DFT results

With r²SCAN, we obtain for La3 N8 Ti4 in I4/mmm an enthalpy of formation of -1.73 eV atom⁻¹. With r²SCANh, we obtain for Ag1 Li1 Mg1 S4 Si1 in Pc an enthalpy of formation of -1.09 eV atom⁻¹. Calculations on Cr3 Se4 in R-3 with r²SCAN yield a volume of 22.4 Å^3/atom. With r²SCAN+rVV10, we obtain for Li1 Mn1 Sb1 in P4/nmm a volume of 22.2 Å^3/atom. With r²SCAN, we obtain for KCo2S2 in I4/mmm an enthalpy of formation of -0.74 eV atom⁻¹. Calculations on B6 Ni2 Ti3 in Cmmm with r²SCAN yield a ρ of 5.41 g/cm^3, a ΔE vs. competing phases of 241 meV per atom, an atomisation energy per atom of 6.19 eV atom⁻¹ and a DOS at the Fermi level of 0.25 per eV per atom. With r²SCAN+rVV10, we obtain for Cu2 Hg1 Ru1 Se4 in Pca2₁ a volume of 19.1 Å^3/atom. With derived from r²SCAN and from the RPA on formation and cohesion (on r²SCAN's orbitals), we obtain for pyrite-type iron diselenide a shift in formation energy E_f on going from DFT to RPA of -0.14 eV atom⁻¹. Calculations on Sc2SbS5 in C2/m with r²SCAN+rVV10 yield an enthalpy of formation of -1.40 eV atom⁻¹. Calculations on Ba3 Ni2 O9 Se1 in R3m with r²SCAN+U yield a computed minimum direct band gap of 1.66 eV. With r²SCAN+rVV10, we obtain for Sn5 Te4 in P-3m1 a volume of 31.2 Å^3/atom. Calculations on K1 La1 O9 Re1 Sr1 Ti2 in P3m1 with r²SCAN+U yield a magnetization M of 0.00 μB per atom.